DFT results

We ran r²SCAN+SOC on La6Sc3CoPt5 intermetallic [Pm] (middle one of the dopant pairs) and found that its density of states within about 0.4 eV of the Fermi level is 0.911 states/eV per atom. We ran LDA on the (11-20) surface of SrPdSb [P63/mmc] (11.2 Å film) and found that its density of states within about 0.4 eV of the Fermi level is 0.816 states/eV per atom. When the point defect Va_Ir^{×} in IrRh2Al3 intermetallic [P4/mmm] (24 atoms per supercell) is calculated with LDA (VWN), the density of states within about 0.4 eV of the Fermi level is 0.310 states/eV per atom. We ran PBEsol on the point defect Pt_La^{×} (next to 3 Pt) in La8IrPt5 intermetallic [I-4] (28 atoms per supercell) and found that its density of states within about 0.4 eV of the Fermi level is 0.737 states/eV per atom. We ran MS-B86bl on La2IrPt3Ga4 intermetallic [C222] and found that its density of states within about 0.4 eV of the Fermi level is 0.551 states/eV per atom. When a neutral Ba vacancy in BaZn3Ga4 [P4/mmm] (32-atom cell) is calculated with r²SCAN+SOC, the density of states within about 0.4 eV of the Fermi level is 0.387 states/eV per atom. When CuPd5AuSn intermetallic [Amm2] is calculated with r2SCAN, the density of states within about 0.4 eV of the Fermi level is 0.426 states/eV per atom and the energy of mixing from Cu6AuSn and Pd6AuSn in the P-6m2 structure is -47.20 meV/atom. We ran LDA on the point defect Va_Te^{×} (site 1 of 3) in Hf2Se3TaTe3 [P3m1] (36 atoms per supercell) and found that its density of states within about 0.4 eV of the Fermi level is 0.472 states/eV per atom.